{"formula": "ZrAl2Sn", "sg": "Pmm2", "case": "-1% uniaxial strain along [100]", "xc": "PET-OMat-S (machine-learned potential)", "energy relative to the unstrained cell [meV/atom]": 0.957, "uniaxial stress, positive in tension [GPa]": -1.430}
{"formula": "NbHf₃S₈", "sg": "P-4m2", "xc": "SevenNet-l3i5 (machine-learned potential)", "remark": "without LO-TO splitting", "top optical phonon [cm⁻¹]": 376}
{"formula": "ordered Na₀.₅Li₀.₅TaO₂", "sg": "P-3m1", "case": "+0.8% (0001) biaxial strain", "xc": "DFT (PBEsol)", "calculated smallest direct gap [eV]": 1.483}
{"formula": "Al₂Ga₂GeO₈", "sg": "Cm", "case": "+2% [001] uniaxial strain", "xc": "HSE06@PBE", "calculated band gap [eV]": 4.76}
{"formula": "Bi₂TeO₆", "sg": "R-3", "xc": "r2SCAN meta-GGA", "calculated smallest direct gap [eV]": 3.165}
{"formula": "ScSbSeTe2", "sg": "Imm2", "xc": "MACE-MPA-0 (machine-learned potential)", "remark": "without LO-TO splitting", "top optical phonon [cm⁻¹]": 187}
{"formula": "BiNaO₂", "sg": "R-3m", "case": "+1.5% (10-10) biaxial strain", "xc": "DFT (PBE)", "mean electron mass [electron masses]": 0.34}
{"formula": "Cd6Se5Te", "sg": "R3", "case": "+3% uniaxial strain along [0001]", "xc": "r2SCAN+D3(BJ)", "hole mass (harmonic mean over directions) [m_e]": 0.261}
{"formula": "AgHfGe", "sg": "I4/mmm", "xc": "PET-OMat-S (machine-learned potential)", "energy of formation [eV per atom]": -0.35}
{"formula": "Pb₆S₅Se", "sg": "C2/m", "xc": "DFT (PBEsol)", "volume [Å³ per atom]": 26.2}
{"formula": "half-Heusler BiCoZr", "xc": "TASK", "calculated band gap [eV]": 1.31}
{"formula": "FeMnAs₂O₆", "sg": "Cm", "xc": "PBEsol+U", "density of states within about 0.2 eV of the Fermi level [states/eV per atom]": 0.108, "spin polarisation near the Fermi level [%]": 40.12, "largest spin moment on one atom [μB]": 4.365}
{"formula": "In₂Ge₂O₅", "sg": "P-3m1", "case": "lattice parameters set to Sc₂Ge₂O₅ values", "xc": "rev-vdW-DF2", "mean distance to the nearest neighbour [Å]": 2.228, "mean distance from the In site to its 3 nearest neighbours [Å]": 2.064}
{"formula": "ordered In₀.₅Ga₀.₅S", "case": "2D form, biaxially strained in plane by -1%", "xc": "DFT (PBE)", "remark": "without LO-TO splitting", "top optical phonon [cm⁻¹]": 327}
{"formula": "zeta phase Zn₁₃Fe", "case": "+1% (001) biaxial strain", "xc": "DFT (PBEsol)", "density of states within about 0.4 eV of the Fermi level [states/eV per atom]": 0.299, "mean in-plane stress, positive in tension [GPa]": 1.616}
{"formula": "Pb2HfNbO6", "sg": "P4/mmm", "case": "at 9 GPa", "xc": "PW91", "density of states at the Fermi level [states/eV per atom]": 0.400}
{"formula": "NaInO₂ (sodium indate)", "sg": "R-3m", "case": "under an applied pressure of 20 GPa", "xc": "PET-MAD-S 1.6+D3(BJ) (machine-learned potential)", "volume [Å³ per atom]": 10.5}
{"formula": "Co₂MoSi", "sg": "Fm-3m", "case": "lattice parameters set to CrCo₂Si values", "xc": "vdW-DF-cx", "density of states within about 0.2 eV of the Fermi level [states/eV per atom]": 1.499, "mean Fermi velocity [10⁵ m/s]": 1.946, "spin polarisation near the Fermi level [%]": -41.54, "largest spin moment on one atom [μB]": 0.477}
{"formula": "MnNbB₂", "sg": "Amm2", "case": "without spin polarization", "xc": "DFT (PBE)", "lattice constant a [Å]": 2.995, "lattice constant b [Å]": 3.198, "lattice constant c [Å]": 8.221, "density [g/cm³]": 7.146, "mean distance to the nearest neighbour [Å]": 2.025}
{"formula": "infinite-layer CuCaO₂", "xc": "WC", "elastic Debye temperature [K]": 575.7}
{"formula": "Fe₃LaSi₂", "sg": "P6/mmm", "case": "AFM, alternating (0001) planes", "xc": "PW91", "density of states within about 0.4 eV of the Fermi level [states/eV per atom]": 0.935, "largest spin moment on one atom [μB]": 1.550}
{"formula": "WSe₃ (tungsten triselenide)", "sg": "P4/ncc", "xc": "r2SCAN meta-GGA", "hole mass (harmonic mean over directions) [m_e]": 0.815}
{"formula": "TaNbAsP", "sg": "Imm2", "xc": "DFT (PBEsol)", "volume [Å³ per atom]": 16.3}
{"formula": "Ga2S3", "sg": "R-3c", "case": "+1.2% biaxial strain in the (0001) plane", "xc": "DFT (PBE)", "energy relative to the unstrained cell [meV/atom]": 2.745, "mean in-plane stress, positive in tension [GPa]": 2.103}
{"formula": "SbTe₄", "sg": "P4/mcc", "xc": "revPBE", "remark": "doubtful", "density of states within about 0.2 eV of the Fermi level [states/eV per atom]": 0.357}
{"formula": "ordered Ga₀.₅Al₀.₅Sb", "sg": "C2/m", "case": "(001) biaxial strain, ε∥ = +2%, ε⊥ = 0", "xc": "r2SCAN meta-GGA", "mean distance to the nearest neighbour [Å]": 2.865, "shortest distance from Sb to its first shell of neighbours [Å]": 2.840, "longest distance from Sb to its first shell of neighbours [Å]": 3.348}
{"formula": "B6O", "sg": "R-3m", "case": "-4.5% uniaxial strain along [0001], other dimensions held", "xc": "DFT (PBEsol)", "energy relative to the unstrained cell [meV/atom]": 23.06, "uniaxial stress, positive in tension [GPa]": -22.85}
{"formula": "ordered Al₀.₅In₀.₅Sb", "sg": "Ima2", "xc": "SevenNet-0 (machine-learned potential)", "volume [Å³ per atom]": 33.3}
{"formula": "Si₃Sb₄", "sg": "Fd-3m", "xc": "r2SCAN meta-GGA", "density [g/cm³]": 5.178, "mean distance to the nearest neighbour [Å]": 2.651, "lattice constant a [Å]": 11.36, "mean distance from the Sb site to its 4 nearest neighbours [Å]": 2.719}
{"formula": "HgLi₄GeO₄", "sg": "C2/m", "case": "under an applied pressure of 12 GPa", "xc": "DFT (PBEsol)", "volume [Å³ per atom]": 9.4}
{"formula": "HfTi3O8", "sg": "C2/m", "case": "+2.25% shear strain between [100] and [010]", "xc": "DFT (PBEsol)", "calculated smallest direct gap [eV]": 1.928}
{"formula": "ordered Hf₀.₂₅Ti₀.₇₅Si", "sg": "Pmn2₁", "case": "ordered Pmn21 structure with 40% unlike-atom pairs", "xc": "DFT (PBE)", "energy of formation [eV per atom]": -0.77}